Simulation summary

We ran PET-OMAD-S (machine-learned potential) on ordered SnS0.25Te0.75 in R-3m (uniaxial strain ε = -1% along [11-20]) and found that its elastic strain energy is 0.294 meV atom⁻¹ and its uniaxial normal stress (compression negative) is -0.343 GPa. We ran SevenNet-0 (machine-learned potential) on GeLu2MgO6 in R3 (+1.2% (0001) biaxial strain) and found that its elastic strain energy is 3.539 meV atom⁻¹ and its ⟨σ_∥⟩ (tension positive) is 4.075 GPa.